With r2SCAN on HSE06 geometries, we obtain for Li on Mg's site in MgO (Fm-3m) (charge +1, spin 1, about Cs symmetry, nucleus: Mg with 6 O at 2.01 to 2.23 Å, 2.23 Å from the atom with the most spin, mean of 2 alike) (remark: HSE06, which gave the structure, may spread the hole too far; the isotropic part lacks core polarization) an A_iso(²⁵Mg) of 1.81 MHz and an anisotropic ²⁵Mg hyperfine coupling constant b (A∥ = a + 2b) of -0.21 MHz.